Simulation summary

1. trigonal Ba5TaNb3O15 (space group #156): PBEsol energy of mixing from Ba5Ta4O15 and Ba5Nb4O15 in the P-3m1 structure -3.884 meV/atom